With r2SCAN+rVV10, we obtain for a vacuum-separated ZrO2 (010) slab containing 6 cation layers and constructed from the monoclinic structure (space group P21/c) (1 O replaced by 2 F apiece on each surface per 27 Å² cell) (remark: not checked against measurements) an effective CN in cation plane 1, numbered from the surface inward and averaged over both faces of 6.0, an effective CN in cation plane 2, numbered from the surface inward and averaged over both faces of 6.6 and an effective CN in cation plane 3, numbered from the surface inward and averaged over both faces of 6.7.

With HSE06 on r2SCAN geometries, we obtain for an O atom (bonded to 2 In and 2 Zn; 2.80 Å from the defect) at an O vacancy holding one H (charge +1; as H on metal; the missing O was bonded to 2 In and 1 Zn; nearest metals Zn at 2.1 Å, In at 2.1 Å, In at 2.1 Å, Ga at 3.0 Å and Zn at 3.5 Å) in amorphous InGaZnO4 generated with a cooling rate of 3 K/ps (remark: such values missed their lab check; a learned potential made the glass) a ¹⁷O C_Q of -2.56 MHz.

With r2SCAN ΔSCF on r2SCAN+rVV10 geometries, we obtain for a surface O atom (bonded to Si, and to O of the adsorbate; 2.5 Å below the adsorbate-free surface's top heavy atom) beside adsorbed atomic O on α-cristobalite-type SiO2(101) with a surface fluorine concentration of 4.9 × 10¹⁸ atoms m⁻² (0.61 nm⁻² coverage) (remark: its lab check passed, but had no case like this; a bond of the surface opens) an initial-state part of BE(O 1s) − BE(substrate O 1s) of 1.49 eV.

Calculations on the band of the Si-Cl stretch of Cl bonded to Si (mixed with the motion of the slab's own bonds; one mode per cell) at the reacting site after the step HfCl4 → HfCl3* + Cl* on Si(100)-p(2×2) (clean, buckled dimers) (simulation cell of 1.2 nm²) with r2SCAN+rVV10 (remark: the product may have lower forms) yield a wave number (harmonic) of 528 1/cm.

Calculations on Si on a Ni site at the Σ9 (221)[1-10] symmetric tilt grain boundary of CsCl-structured NiAl (one Ni atom replaced by solute per 0.74 nm² of GB, 1.3 Å from the boundary plane) with r²SCAN (remark: not checked against measurements) yield an E_seg relative to a substitutional site in bulk NiAl (negative if bound) of -1.77 eV.

With r2SCAN+rVV10, we obtain for the 180° domain boundary on (31-40) in wurtzite AlN (kinked IDB*, kink spacing 3½ cells, migrating by kink motion, -2% biaxial strain perpendicular to the polar axis) a mean Al bond length in the bulk-like region of a domain of 1.870 angstrom, an average bond length of Al at the domain wall of 1.861 angstrom and a mean bond length of Al at the moving wall's transition state of 1.859 angstrom.

With DD-RSH-CAM, we obtain for a Re_{C} center in 4H-SiC (2a site, CN = 4 (Si), d_avg = 1.89 Å) a nearest-neighbor Re-C distance (charge state +3) of 2.22 angstrom, a magnitude of the Re displacement from its lattice site for defect charge +3 of 0.98 angstrom, a nearest-neighbor Re-Si distance (charge state +2) of 2.22 angstrom, a magnitude of the Re displacement from its lattice site for defect charge +2 of 0.96 angstrom, a nearest-neighbor Re-Si distance (charge state +1) of 2.21 angstrom and a magnitude of the Re displacement from its lattice site for defect charge +1 of 0.96 angstrom.

Calculations on a heterobilayer with HfSe2 on top of polar CuInP2Se6 (HfSe2 on the polar layer's Cu-bearing face, √3×√3 on 1×1 cells twisted by 30°, polar layer strained to fit with its dipole pointing at the interface) with optB86b-vdW (remark: not checked against measurements) yield an energy per unit area required to separate the layers of 22.27 meV/Å^2, a vertical separation between the closest atomic planes of neighboring layers of 3.120 angstrom and an electric potential of the vacuum above relative to the vacuum below of 0.218 V.

Calculations on gas-phase negative ion formation via e⁻ + HfOBr → HfO⁻ + Br with r2SCAN-D4//ωB97X-D3(BJ) (remark: not checked against measurements; includes a large, rough spin-orbit shift) yield a thermochemical threshold Eth(0 K) of 3.14 eV.

Calculations on the reaction Sn(OH)3-OSn(OH)2CH3 + HCl (aqueous Sn–O cleavage, tin-oxo resist cluster model) (route starting with metal binding of the new group, in 1 M pre-associated etchant with 3 extra explicit solvent waters) with LC-ωPBE-D3(BJ)/SMD//B3LYP-D4 (remark: this method missed its lab check; the metal has fewer neighbors than in many solids, so may react far more easily than its film; the metal may hold too few waters; ωB97M-V's barriers on metals are below measured ones; forms with a further bridge, which can be much lower, were left out) yield a ΔG‡ at 25 °C (maximum rise in G from the reactants or any prior minimum) of 29.1 kJ mol⁻¹ and a log₁₀(k_TST/s⁻¹) per bond (25 °C, [preassociated etchant] = 1 M) of 7.7.

Calculations on chlorine-modified amorphous HfO2 in which 6.7 out of 6.7 OH per nm² have been substituted by Cl (cell area 1.20 nm²) with r2SCAN+rVV10 (remark: a rebuilt layer, which a real surface needn't reach; one patch of a glass that a learned potential made) yield a Q_Bader (mean) of added Cl bound to 2 Hf of -0.67 e and a mean Cl-Hf bond length for added Cl bonded to 2 Hf of 2.586 angstrom.

With HSE, we obtain for Ge on Al's site next to a vacancy of O in alpha-Al2O3 (R-3c) (charge 0, spin 1/2, about C1 symmetry, nucleus: O with 4 Al at 1.86 to 1.99 Å, 3.82 Å from the atom with the most spin) a ¹⁷O hyperfine coupling (Axx + Ayy + Azz)/3 of -32.0 MHz, an anisotropic ¹⁷O hyperfine coupling constant b (A∥ = a + 2b) of -3.65 MHz, a nuclear quadrupole coupling constant of ¹⁷O of 2.40 MHz, a η of 0.38, a net spin within the atom's Voronoi cell of 0.035 electrons and a PAW-sphere s spin population of the atom of 0.003 electrons.

Calculations on a Zn atom (bonded to 4 O; 3.14 Å from the defect) at an O vacancy holding one H (charge -1; as H on metal; the missing O was bonded to 2 Ga and 2 Zn; nearest metals Ga at 1.5 Å, Ga at 1.6 Å, Zn at 1.9 Å, Zn at 2.4 Å and Zn at 2.9 Å) in amorphous GaZnO_x (Ga/Zn = 1/1) with r²SCAN (remark: not checked against measurements; a learned potential made the glass; metals trap two of the electrons, and in HSE06 such forms are almost never as stable as charge +1; without the cell's charged background, about 0.2 eV higher per unit of positive charge; with the core hole its sign may differ) yield an initial-state Zn 1s core-level binding energy shift relative to the Zn average in the defect-free film of 0.16 eV and an initial-state ΔBE(Zn 1s) vs. the same atom without the defect of 0.00 eV.

Calculations on a C atom (bonded to 3 C and Ru; one of 2 alike) of intact adsorbed Ru(EtCp)2 on clean Ru(0001) (0.99 nm⁻² coverage) with RPBE ΔSCF on r2SCAN+rVV10 geometries (remark: not checked against measurements; at best metastable, as a reacted form is lower; the hole is probably overscreened in this small cell; a charge-transfer final state, so the main line may lie higher) yield a core-level C 1s binding-energy shift (relative to C bonded to 3 C and Ru in gaseous Ru(EtCp)2, after adding the adsorbate-free surface's work function) of 0.28 eV.

Calculations on the surface step ScBr3* + AlH2* → AlH2Br* + ScBr2* on the Al/Sc-terminated (111) face of Al3Sc with harmonic transition-state theory on r2SCAN+rVV10//rev-vdW-DF2 (remark: the same calculation in rev-vdW-DF2 missed its lab check on barriers) yield a log10 k_fwd (s⁻¹ per site, unit coverages) at 200 °C of -3.3, a log10 k_fwd (s⁻¹ per site, unit coverages) at 300 °C of -0.5, a log10 k_fwd (s⁻¹ per site, unit coverages) at 400 °C of 1.4 and a log10(k_rev/s⁻¹) at 300 °C, per site at unit coverages of 8.6.

With r2SCAN+rVV10, we obtain for tetrakis(dimethylamido)hafnium adsorbed on a full inhibitor layer of 1,3-dimethylimidazol-2-ylidene (bound by IMe → C5H7N2* + ½ H2; 3.4 per nm²) on clean Cu(111) (supercell area of 1.48 nm²) a smallest separation between an Hf atom of the molecule and an H atom of an inhibitor of 3.15 angstrom, a precursor Hf height relative to the top of the undisturbed layer (highest heavy atom) of 3.1 angstrom and a net Bader charge on the adsorbed molecule of -0.01 e.